Calculated properties

Crystal & System & Method & Remark & Energy relative to AbC AbC stacking [meV per unit cell] & Interlayer spacing between the facing atomic planes [Å] & Electrostatic potential step (vacuum above minus below) [mV] \\
\hline
parallel bilayer of SnSe2 on HfSe2 in AbC CaB stacking & sites labeled bottom to top, uppercase for anions and lowercase for cations, strained to the same lattice parameter & r²SCAN+rVV10 & not checked against measurements & 79.40 & 3.784 & 71.6 \\